Calculations on the reaction O(surface) + F2(g) → 2 F(surface) + 1/2 O2(g) on rearranged fluorinated hex-La₂O₃(0001) with F, F-substituted at 3.3 O per nm² (2 F per O) (1.20 nm² cell) with r²SCAN+rVV10 (remark: not checked against measurements; a rebuilt layer, which a real surface needn't reach; the slab may be too thin) yield a mean reaction energy (from zero up to this coverage) of -5.58 eV.
Calculations on the reaction HBr(g) → Br(surface) + 1/2 H2(g) on initially bare W(110), after adsorbing 4.7 Br per nm² (0.85 nm² cell) with rev-vdW-DF2//r²SCAN+rVV10 (remark: r2SCAN+rVV10 missed its lab check) yield a mean reaction energy (from zero up to this coverage) of -2.19 eV.
With r²SCAN+rVV10, we obtain for the reaction H(surface) + HBr(g) → Br(surface) + H2(g) on Ge(111) with top-site H termination (one H per top Ge atom) and 2.4 Br per nm² substituted for H (1.25 nm² cell) (remark: this method missed its lab check on metals) a mean reaction energy (from zero up to this coverage) of -0.92 eV and a mean reaction energy (from 0.8 per nm² up to this coverage) of -0.92 eV.
Calculations on the reaction I(g) → I(surface) on InP(110) surface carrying 4.1 adsorbed iodine atoms per nm², with no adsorbates beforehand (1.47 nm² cell) with r²SCAN+rVV10 (remark: this method missed its lab check on metals; a rebuilt layer, which a real surface needn't reach) yield a mean reaction energy (from zero up to this coverage) of -2.54 eV.
Calculations on the reaction O(surface) + 1/2 S2(g) → S(surface) + 1/2 O2(g) on initially bare α-quartz SiO2(0001), closed by siloxane bridges, after replacing 2.8 O per nm² by S (1.44 nm² cell) with r²SCAN+rVV10 (remark: not checked against measurements) yield a mean reaction energy (from zero up to this coverage) of 3.13 eV.
With r²SCAN+rVV10, we obtain for the reaction NH2(surface) + 1/2 Br2(g) → Br(surface) + 1/2 N2(g) + H2(g) on AlN(10-10) with one NH₂ on each top Al and one H on each top N, after 6.5 NH₂ per nm² are replaced by Br (0.93 nm² cell) (remark: not checked against measurements) a mean reaction energy (from zero up to this coverage) of -0.15 eV.
Calculations on the reaction HCl(g) → HCl(surface, split or whole) on tetragonal SrTiO₃(001) with SrO termination, initially bare, after uptake of 9.9 HCl/nm² (1.21 nm² cell) with RPBE//r²SCAN+rVV10 (remark: not checked against measurements; a rebuilt layer, which a real surface needn't reach) yield a mean reaction energy (from zero up to this coverage) of -1.43 eV and a mean reaction energy (from 7.4 per nm² up to this coverage) of -0.91 eV.
Calculations on the reaction O(surface) + 2 HF(g) → 2 F(surface) + H2O(g) on rearranged form of fluorinated α-Al2O3(1-102), with terminal F and bridging F, after replacing 2.5 O per nm² by 2 F each (1.22 nm² cell) with r²SCAN+rVV10 (remark: not checked against measurements; a rebuilt layer, which a real surface needn't reach) yield a mean reaction energy (from zero up to this coverage) of -1.89 eV and a mean reaction energy (from 1.6 per nm² up to this coverage) of -1.84 eV.
With RPBE//r²SCAN+rVV10, we obtain for the reaction 1/2 H2(g) → H(surface) on Mo(100) surface carrying 7.6 adsorbed hydrogen atoms per nm², with no termination before adsorption (0.79 nm² cell) (remark: r2SCAN+rVV10 missed its lab check; r2SCAN+rVV10's magnetism here may be an artefact) a mean reaction energy (from zero up to this coverage) of -0.52 eV and a mean reaction energy (from 5.1 per nm² up to this coverage) of -0.47 eV.
Calculations on the reaction 2 N(surface) + 3/2 O2(g) → 3 O(surface) + N2(g) on initially bare GaN(10-10), after replacing 2 N by 3 O at 3.0 places per nm² (0.99 nm² cell) with rev-vdW-DF2//r²SCAN+rVV10 (remark: not checked against measurements) yield a mean reaction energy (from zero up to this coverage) of -8.44 eV.
Calculations on the reaction N(surface) + 3/2 F2(g) → 3 F(surface) + 1/2 N2(g) on NbN(100), initially unterminated, after 7.7 N/nm² were exchanged for 3 F each (0.78 nm² cell) with rev-vdW-DF2//r²SCAN+rVV10 (remark: not checked against measurements; a rebuilt layer, which a real surface needn't reach; r2SCAN+rVV10's magnetism here may be an artefact; the slab may be too thin) yield a mean reaction energy (from zero up to this coverage) of -9.85 eV.
With RPBE//r²SCAN+rVV10, we obtain for the reaction OH(surface) + 1/2 Br2(g) → Br(surface) + 1/2 O2(g) + 1/2 H2(g) on hydroxylated MgO(111), with 13.1 bridging OH per nm², after replacing 13.1 OH per nm² by Br (0.92 nm² cell) (remark: not checked against measurements; a rebuilt layer, which a real surface needn't reach) a mean reaction energy (from zero up to this coverage) of 2.07 eV.